Simulation summary

| formula | symmetry | system | functional | remark | result |
|---|---|---|---|---|---|
| InAl2Sb3 | P1 | neutral missing indium atom (VIn) (site 2 of 2), 24-atom host supercell, chemical potentials taken from the elemental phases | SCAN | doubtful: it includes the strain energy of another functional's geometry | formation energy E_f 2.79 eV |
| Bi3SbSe2Te4 | - | neutral missing tellurium atom (VTe) (next to 1 Bi and 2 Sb) in a sheet, calculated in a cell of 20 atoms | HSE06@PBE | doubtful | ionization energy 5.14 eV |
| SnPbFeTaO6 | F-43m | - | DFT (PBEsol) | not the ground state | volumetric mass density 8.687 g/cm³; average distance from each atom to its closest neighbor 2.149 Å; unit-cell parameter a 7.956 Å; mean interatomic distance between lead and its 12 nearest neighbouring atoms 2.813 Å; mean interatomic distance between tin and its 12 nearest neighbouring atoms 2.813 Å |
| Mg2Pb | - | thin film exposing the (110) face, thickness ~10 Å, Sn replacing the outermost Pb atoms | DFT (PBE) | - | electron affinity 3.56 eV |